We ran r2SCAN+rVV10 on monoclinic Ca(H₂PO₂)₂ (calcium hypophosphite) [No. 15] and found that its mean on-site interatomic force constant (IFC) for Ca is 150 N/m, its mean on-site interatomic force constant (IFC) for H is 148 N/m, its mean on-site interatomic force constant (IFC) for P is 912 N/m and its mean on-site interatomic force constant (IFC) for O is 341 N/m. We ran r2SCAN on Al2CS [P-4m2] and found that its frequency of the most intense IR-active phonon is 715 1/cm, its infrared intensity IIR of the strongest IR-active phonon is 2007 km/mol, its total IR intensity is 3839 km/mol and its wavenumber of the highest-lying longitudinal polar phonon is 809 1/cm. We ran r2SCAN + spin-orbit coupling on electron carriers in monoclinic ZnAs₂O₄ (zinc metaarsenite) [No. 14] and found that its S at carrier concentration 1e+18 cm⁻³ and T = 300 K is -606 uV/K, its S at carrier concentration 1e+19 cm⁻³ and T = 300 K is -408 uV/K, its S at carrier concentration 1e+20 cm⁻³ and T = 300 K is -213 uV/K and its S at carrier concentration 1e+21 cm⁻³ and T = 300 K is -62 uV/K. We ran HSE06 + spin-orbit coupling on positive charge carriers (holes) in hexagonal K₅AuP₂ (potassium gold phosphide) [No. 194] and found that its S at carrier concentration 1e+18 cm⁻³ and T = 600 K is 789 uV/K, its S at carrier concentration 1e+19 cm⁻³ and T = 600 K is 591 uV/K, its S at carrier concentration 1e+20 cm⁻³ and T = 600 K is 392 uV/K and its S at carrier concentration 1e+21 cm⁻³ and T = 600 K is 190 uV/K. When positive charge carriers (holes) in monoclinic HgAg₄Ge₂S₇ [No. 9] is calculated with HSE06 + spin-orbit coupling, the S at carrier concentration 1e+18 cm⁻³ and T = 900 K is 712 uV/K, the S at carrier concentration 1e+19 cm⁻³ and T = 900 K is 514 uV/K, the S at carrier concentration 1e+20 cm⁻³ and T = 900 K is 317 uV/K and the S at carrier concentration 1e+21 cm⁻³ and T = 900 K is 127 uV/K. We ran r2SCAN on NaBa3BiO6 [R-3c] (at 300 K) and found that its heat-carrier mean free path (median) is 35 nm, its median group velocity of heat-carrying phonons is 2.3 km s⁻¹ and its median τ of heat-carrying phonons is 13 ps. When 2H-barium nickelate is calculated with r2SCAN+U + spin-orbit coupling, the σ/τ at zero doping and T = 900 K is 0.00012 ×10¹⁸ per Ω m s. We ran r2SCAN+rVV10 on monoclinic Cu₂CsICl₂ [No. 11] (remark: without LO-TO splitting) and found that its highest optical phonon frequency at Γ is 242 1/cm. We ran r2SCAN on AlTaO4 [P21/c] and found that its max. phonon frequency is 894 1/cm, its mean vibrational frequency is 416 1/cm, its Debye temperature from the mean lattice vibrational frequency is 797 K, its widest gap in the phonon density of states is 77 1/cm, its ZPE is 77.3 meV/atom and its specific heat at constant volume at 298 K is 0.391 J/g·K. We ran HSE06 + spin-orbit coupling on positive charge carriers (holes) in orthorhombic SnBeAsP [No. 24] and found that its S at carrier concentration 1e+18 cm⁻³ and T = 900 K is 602 uV/K, its S at carrier concentration 1e+19 cm⁻³ and T = 900 K is 407 uV/K, its S at carrier concentration 1e+20 cm⁻³ and T = 900 K is 231 uV/K and its S at carrier concentration 1e+21 cm⁻³ and T = 900 K is 101 uV/K. We ran r2SCAN + spin-orbit coupling on electron carriers in orthorhombic LiK₃P₂O₇ [No. 20] and found that its largest ratio of power factor to scattering time at 300 K is 3.0 ×10¹⁰ W/(m K² s), its largest ratio of power factor to scattering time at 600 K is 8.6 ×10¹⁰ W/(m K² s) and its largest ratio of power factor to scattering time at 900 K is 16 ×10¹⁰ W/(m K² s). We ran r2SCAN+rVV10 on monoclinic YBiS₃ (yttrium bismuth sulfide) [No. 11] (T/K = 600) and found that its lattice heat conductivity is 1.8 W m⁻¹ K⁻¹, its κL (isotopically pure) is 1.8 W m⁻¹ K⁻¹, its κph with boundary scattering for 100 nm grains is 1.3 W m⁻¹ K⁻¹, its phonon thermal diffusivity is 1.1 mm²/s, its constant-volume heat capacity is 1.58 MJ/(m³ K) and its heat-capacity-weighted anharmonic linewidth-to-frequency ratio in percent is 4.1. We ran r2SCAN on BaSrTi2O6 [P4/mmm] and found that its Tr(ε∞)/3 is 5.84. Experimentally, Ba0.5Sr0.5TiO3 (alloy, Pm-3m) has an electronic permittivity of 5.72 (298 K, square of refractive index, film deposited at 40% OMR, refractive index squared). When orthorhombic Ag₅PO₄F₂ [No. 38] is calculated with r2SCAN + spin-orbit coupling (remark: The undoped crystal's own electrons and holes change the coefficient by 10 μV/K or more up to 10¹⁸ per cm³ at 300 K, up to 10¹⁹ at 600 K and up to 10²⁰ at 900 K, and the second set's often at heavier doping and lower temperature too. Those values, of which some even have their sign reversed, hang on the gap, and on giving electrons and holes the same relaxation time. r2SCAN usually makes a gap too narrow. HSE06 gives these bands a gap of 1.47 eV), the intrinsic carrier concentration at 300 K is 4.2e+16 per cm³, the intrinsic carrier concentration at 600 K is 3.5e+18 per cm³ and the intrinsic carrier concentration at 900 K is 1.9e+19 per cm³. When rhombohedral GaCdSbTe [No. 160] (T/K = 300) is calculated with r2SCAN+rVV10, the lattice heat conductivity is 6.9 W m⁻¹ K⁻¹, the κL (isotopically pure) is 7.0 W m⁻¹ K⁻¹, the κph with boundary scattering for 100 nm grains is 3.9 W m⁻¹ K⁻¹, the phonon thermal diffusivity is 5.4 mm²/s, the constant-volume heat capacity is 1.28 MJ/(m³ K) and the heat-capacity-weighted anharmonic linewidth-to-frequency ratio in percent is 1.3. We ran HSE06 + spin-orbit coupling on positive charge carriers (holes) in rhombohedral KZn₄P₃ (potassium zinc phosphide) [No. 166] and found that its S at carrier concentration 1e+18 cm⁻³ and T = 600 K is 591 uV/K, its S at carrier concentration 1e+19 cm⁻³ and T = 600 K is 393 uV/K, its S at carrier concentration 1e+20 cm⁻³ and T = 600 K is 202 uV/K and its S at carrier concentration 1e+21 cm⁻³ and T = 600 K is 46 uV/K. We ran HSE06 + spin-orbit coupling on monoclinic RhSbS₄ [No. 12] and found that its undoped Seebeck coefficient at 900 K is 239 uV/K. When orthorhombic RbFeCl₄ (rubidium tetrachloroferrate(III)) [No. 62] is calculated with r2SCAN+U+rVV10 (remark: has imaginary modes), the largest imaginary phonon frequency is -24 1/cm, the max. phonon frequency is 415 1/cm and the maximum ωLO(Γ) is 414 1/cm. We ran r2SCAN+U on MgSc2VO6 [P1] (remark: without LO-TO splitting) and found that its highest optical phonon frequency at Γ is 692 1/cm. When electron carriers in cubic Ho-Ni-Bi compound HoNiBi [No. 216] is calculated with r2SCAN + spin-orbit coupling (remark: The undoped crystal's own electrons and holes change the coefficient by 10 μV/K or more up to 10¹⁸ per cm³ at 300 K, up to 10²⁰ at 600 K and up to 10²⁰ at 900 K, and the second set's often at heavier doping and lower temperature too. Those values hang on the gap, and on giving electrons and holes the same relaxation time. In the DFT code and without spin-orbit coupling, HSE06 gives these bands a gap of 0.30 eV), the S at carrier concentration 1e+18 cm⁻³ and T = 600 K is -13 uV/K, the S at carrier concentration 1e+19 cm⁻³ and T = 600 K is -148 uV/K, the S at carrier concentration 1e+20 cm⁻³ and T = 600 K is -278 uV/K and the S at carrier concentration 1e+21 cm⁻³ and T = 600 K is -107 uV/K. We ran r2SCAN on tetragonal GaAsO₄ (gallium arsenate) [No. 109] (T/K = 300) and found that its κL along a is 12 W m⁻¹ K⁻¹, its lattice thermal conductivity κl in the b direction is 12 W m⁻¹ K⁻¹ and its lattice thermal conductivity along the c axis is 20 W m⁻¹ K⁻¹. We ran HSE06 on monoclinic La₂ZnO₄ (lanthanum zinc oxide) [No. 12] and found that its clamped-ion dielectric permittivity ε(∞) is 3.66, its refractive index is 1.91, its optical birefringence is 0.047, its reflectance in the transparent region below the gap is 0.098 and its electronic polarisability is 13.2 Å³ per formula unit. We ran HSE06 + spin-orbit coupling on electron carriers in monoclinic Y₂GeO₅ (yttrium oxyorthogermanate) [No. 15] and found that its S at carrier concentration 1e+18 cm⁻³ and T = 900 K is -538 uV/K, its S at carrier concentration 1e+19 cm⁻³ and T = 900 K is -342 uV/K and its S at carrier concentration 1e+20 cm⁻³ and T = 900 K is -160 uV/K. We ran r2SCAN + spin-orbit coupling on holes in Ge3As2P [C2/m] (remark: The undoped crystal's own electrons and holes change the coefficient by 10 μV/K or more up to 10¹⁸ per cm³ at 600 K and up to 10¹⁹ at 900 K, and the second set's often at heavier doping and lower temperature too. Those values hang on the gap, and on giving electrons and holes the same relaxation time. r2SCAN usually makes a gap too narrow. HSE06 gives these bands a gap of 0.98 eV) and found that its S at carrier concentration 1e+18 cm⁻³ and T = 900 K is 95 uV/K, its S at carrier concentration 1e+19 cm⁻³ and T = 900 K is 356 uV/K, its S at carrier concentration 1e+20 cm⁻³ and T = 900 K is 198 uV/K and its S at carrier concentration 1e+21 cm⁻³ and T = 900 K is 50 uV/K.